Computed values

At the DFT-r2SCAN level, Lu2LiTe4 [R-3m] shows an atomic volume of 30.9 Å3/atom.
According to DFT-r2SCAN, Bi3Fe5O12 [Ia-3d] has a largest local moment of 3.81 μB, a magnetisation μ0M of 0.23 T and a lowest energy among non-FM spin configurations, referenced to FM of -303 meV per magnetic atom. When Bi3Fe5O12 (garnet, Ia-3d) is measured, the saturation magnetisation is 0.14 T (pulsed laser deposited film).